- amorphous InGaZnO4, In atom (bonded to 5 O; 3.03 Å from the defect) at an O vacancy holding one H (charge -1; as H on metal; the missing O was bonded to 2 In and 1 Ga; nearest metals Ga at 2.1 Å, Ga at 2.3 Å, In at 2.6 Å, In at 2.8 Å and In at 3.5 Å): r²SCAN (remark: not checked against measurements; a learned potential made the glass; it may ionize in a larger cell; metals trap two of the electrons, and in HSE06 such forms are almost never as stable as charge +1; without the cell's charged background, about 0.2 eV higher per unit of positive charge; with the core hole its sign may differ) initial-state In 1s core-level shift (CLS) from the mean In binding energy in the defect-free film -0.04 eV, initial-state contribution to the In 1s binding energy shift, referenced to the same atom with no defect present 0.20 eV